Calculated properties

Hf2ZrTaSe8 [P2/m], +0.5% uniaxial strain along [010] by PBE+D3(BJ) -> volume 23 Å³ per atom
KScTi2O6 [P4/mmm] by HSE06 -> calculated band gap 2.8 eV
Sr2TiSnO6 [I4/m], [110] axis strained uniaxially by +1% by rigid-ion Morse (force field) (remark: doubtful) -> volume 13 Å³ per atom
NbSiC2 [R3m], applied [11-20]–[1-100] shear of +3.6% by PBE -> mean distance to the nearest neighbour 1.958 Å, shortest distance from C to its first shell of neighbours 1.913 Å, longest distance from C to its first shell of neighbours 2.064 Å